First-principles data

At the HSE06 on r2SCAN geometries level, a Ga atom (bonded to 4 O; 2.61 Å from the defect) at an O vacancy (charge 0; the missing O was bonded to 2 Ga and 1 Zn; nearest metals Zn at 1.4 Å, Ga at 1.6 Å, Ga at 2.6 Å, Ga at 3.2 Å and Zn at 3.5 Å) in amorphous InGaZnO4 quenched at 3 K/ps (remark: such values missed their lab check; a learned potential made the glass) shows a gallium-71 quadrupolar coupling C_Q of 25.8 MHz.